Calculations on the gas-phase silylation Co(CH2CHCH2)(CO)3 + SiH2Cl2 → Co(SiHCl2)(CO)3 + CH3CHCH2 with ωB97X-D3(BJ) (remark: an atom bridges the metal and another atom in the product) yield a distance between the newly bonded Co and Si atoms in the first product of 2.16 angstrom, a Co–Si Mayer bond order in the first product (new bond) of 0.91 and a net atomic charge of Co in the first product by Hirshfeld partitioning of -0.11 e.